Computed values

At the LDA level, AlCdAsTe in R3m, no. 160 shows a hole effective mass mh* harmonically averaged over directions of 0.137 m₀, a shear modulus (VRH average) of 24.91 GPa, a Hill-averaged Young's modulus of 65.70 GPa, a C11 of 95.43 GPa and a C12 of 40.34 GPa.

At the r2SCAN-L level, TiLi2Cl6 in P-31m, no. 162 (remark: doubtful) shows a hole effective mass mh* harmonically averaged over directions of 1.740 m₀.

At the PBEsol level, Ba4CuAgSi6 in Fmm2 shows a DOS within ~0.4 eV of EF of 0.386 states/eV per atom, a shear modulus (VRH average) of 40.11 GPa, a Hill-averaged Young's modulus of 97.90 GPa, a Poisson's ratio νH in the Hill approximation of 0.221, a longitudinal sound velocity vl (polycrystalline) of 4.765 km/s and a transverse sound velocity vt of the polycrystalline aggregate of 2.853 km/s.

According to r2SCAN, Ba6ScPbO2 in I4/mmm has a DOS within ~0.4 eV of EF of 1.061 states/eV per atom.

At the r2SCAN level, PbSnSi6C4Ge4 in Amm2, no. 38 shows a ΔHf of 0.4 eV per atom.

According to LDA, ZrCo5 in F-43m has an incompressibility of 226 GPa.

At the AM05 level, M'-YTaO4 in P2/c (+3.6% shear strain between [010] and [001]) shows a hole effective mass mh* harmonically averaged over directions of 1.923 m₀.

At the HSE06 level, BiAgSrBa in F-43m, no. 216 shows a computed electronic band gap of 0.3 eV.